Calculated properties

## TiMoC2 [R-3m]
PBEsol results
net magnetic moment: 0.00 μB/atom

## Hf5Rh2In4 [Pbam]
r2SCAN results
net magnetic moment: 0.00 μB/atom

## HgAlI4 [P-1]
r2SCAN+rVV10 results
net magnetic moment: 0.00 μB/atom

## V2B2O5 [P-1]
r2SCAN+U results
net magnetic moment: 0.00 μB/atom

## Lu7HfW8O32 [C2]
HSE06 results
remark: the magnetic order is undecided
net magnetic moment: 0.10 μB/atom

## CuIn31Sn16Se16 [P2]
r2SCAN+rVV10 results
net magnetic moment: 0.00 μB/atom

## NaAg3Ta12O32 [P222]
HSE06 results
net magnetic moment: 0.00 μB/atom

## Bi8CuAl7(BO3)16 [P1]
r2SCAN results
remark: the magnetic order is undecided
net magnetic moment: 0.03 μB/atom

## La3CoGe3 [C2/m]
PBEsol results
net magnetic moment: 0.00 μB/atom

## Fe2CoPt5 [Pbam]
r2SCAN results
net magnetic moment: 1.34 μB/atom

## Li2ZnSnS4 [Pc]
r2SCAN+rVV10 results
net magnetic moment: 0.00 μB/atom

## Zn2InPN4 [Pc]
r2SCAN results
net magnetic moment: 0.00 μB/atom

## Hf2GaSb3 [P-4m2]
r2SCAN+rVV10 results
net magnetic moment: 0.00 μB/atom

## TiTaSe [P4/nmm]
r2SCAN+rVV10 results
remark: the magnetic order is undecided
net magnetic moment: 0.00 μB/atom

## Sc2In4O9 [P-3c1]
r2SCAN results
net magnetic moment: 0.00 μB/atom

## Hg7AuIn32Se24 [P1]
r2SCAN+rVV10 results
net magnetic moment: 0.00 μB/atom